Compound	Symmetry	Functional	Result	measured
orthorhombic CuGeO3	-	DFT-r2SCAN	density 5.03 g/cm³; energy above competing phases 32 meV/atom; cohesive energy 4.62 eV/atom	density 5.11 g/cm³
C4O2N4S2	P-1	r²SCAN+D4	density 1.94 g/cm³; energy above competing phases 374 meV/atom	-
U5Ge3C	P63/mcm	DFT-r2SCAN	density 12.08 g/cm³; energy above competing phases -50 meV/atom; cohesive energy 5.57 eV/atom; states at Fermi level 0.85 per eV per atom	-
CuRhCl4	Imma, orthorhombic	DFT-r2SCAN	density 3.96 g/cm³; cohesive energy 3.15 eV/atom; states at Fermi level 0.71 per eV per atom	-
BaPb2As2	R-3m, rhombohedral	r²SCAN+rVV10	density 7.36 g/cm³; energy above competing phases -107 meV/atom; cohesive energy 3.61 eV/atom; states at Fermi level 0.00 per eV per atom	-
AlVBO4	Cmcm, orthorhombic	r²SCAN+U	density 3.97 g/cm³	-
EuNiP	P63/mmc	DFT-r2SCAN	density 7.26 g/cm³; cohesive energy 4.50 eV/atom; states at Fermi level 1.12 per eV per atom	-
Rb2TeI6	Fm-3m, cubic	r²SCAN+rVV10	density 4.54 g/cm³; energy above competing phases 11 meV/atom; cohesive energy 2.31 eV/atom	-
RbMnCoAs2	P4/mmm, tetragonal	DFT-r2SCAN	density 5.19 g/cm³; cohesive energy 3.35 eV/atom; states at Fermi level 0.447 per eV per atom	-
CsSnPO4	P-3, trigonal	DFT-r2SCAN	density 4.39 g/cm³; energy above competing phases 34 meV/atom; cohesive energy 4.79 eV/atom	-
YVGe	P4/nmm	DFT-r2SCAN	density 6.05 g/cm³; energy above competing phases 67 meV/atom; cohesive energy 4.88 eV/atom; states at Fermi level 0.39 per eV per atom	-
Fe2P2O7	P-1	r²SCAN+U	density 3.85 g/cm³	-
Sr2Cu3O5	Cmmm	r²SCAN+rVV10	density 5.46 g/cm³; energy above competing phases 32 meV/atom; cohesive energy 4.77 eV/atom	-
LiO3	P42/ncm	DFT-r2SCAN	density 1.69 g/cm³; cohesive energy 3.11 eV/atom	-
KLaHf2S6	P-31m, trigonal	DFT-r2SCAN	density 3.99 g/cm³; energy above competing phases 48 meV/atom; cohesive energy 5.45 eV/atom	-
LiRu2O4	Fd-3m, cubic	DFT-r2SCAN	density 6.12 g/cm³; energy above competing phases 39 meV/atom; cohesive energy 4.98 eV/atom	-
Li3Si	C2/m, monoclinic	DFT-PBE	density 1.18 g/cm³; energy above competing phases 86 meV/atom; cohesive energy 2.52 eV/atom; states at Fermi level 0.27 per eV per atom	-
Ca2BeWN4	C2, monoclinic	r²SCAN+rVV10	density 5.28 g/cm³; energy above competing phases 5 meV/atom; cohesive energy 5.61 eV/atom	-
HgI2	Cmce, orthorhombic	r²SCAN+D4	density 5.93 g/cm³; energy above competing phases 11 meV/atom	HgI2 (P42/nmc): density 6.4 g/cm³ (300 K)
K2SrCdSb2	Pmc21, orthorhombic	DFT-r2SCAN	density 4.26 g/cm³; energy above competing phases -14 meV/atom; cohesive energy 2.40 eV/atom	-
Eu2Nb5O9	P4/mmm, tetragonal	DFT-r2SCAN	density 7.33 g/cm³; energy above competing phases 28 meV/atom; cohesive energy 6.64 eV/atom; states at Fermi level 0.17 per eV per atom	-
MnRhF6	P-1, triclinic	r²SCAN+U	density 4.71 g/cm³	-
Na2MnAlH6	Fm-3m, cubic	DFT-r2SCAN	density 2.22 g/cm³; energy above competing phases 127 meV/atom; cohesive energy 2.39 eV/atom; states at Fermi level 0.24 per eV per atom	-
Ce2Co5B2	R-3m, rhombohedral	DFT-PBE	density 8.89 g/cm³; energy above competing phases -11 meV/atom; cohesive energy 5.59 eV/atom; states at Fermi level 0.76 per eV per atom	-
NaCu3TiS4	P-43m	DFT-r2SCAN	density 3.66 g/cm³; energy above competing phases -14 meV/atom; cohesive energy 4.19 eV/atom	-
Sn2P2S6	Cc, monoclinic	r²SCAN+rVV10	density 3.28 g/cm³; energy above competing phases 18 meV/atom; cohesive energy 3.66 eV/atom	Sn2P2S6 (monoclinic, first modification): density 3.55 g/cm³ (X-ray density)
Mn2VO4	Cmc21, orthorhombic	DFT-r2SCAN	density 5.31 g/cm³; energy above competing phases 51 meV/atom; cohesive energy 5.44 eV/atom	-
Ru2ZrSi	Fm-3m, cubic	r²SCAN+rVV10	density 9.13 g/cm³; energy above competing phases -9 meV/atom; cohesive energy 6.85 eV/atom	-
Cs2AgAuO2	Imm2	DFT-r2SCAN	density 6.16 g/cm³; cohesive energy 3.14 eV/atom	-
SiC2F5	P-1, triclinic	r²SCAN+rVV10	density 2.21 g/cm³; energy above competing phases 57 meV/atom; cohesive energy 5.47 eV/atom	-
RbNiO2	Cmcm, orthorhombic	r²SCAN+rVV10	density 3.89 g/cm³; cohesive energy 4.19 eV/atom	-
Cu2PdF6	P21, monoclinic	DFT-r2SCAN	density 5.25 g/cm³; cohesive energy 3.57 eV/atom	-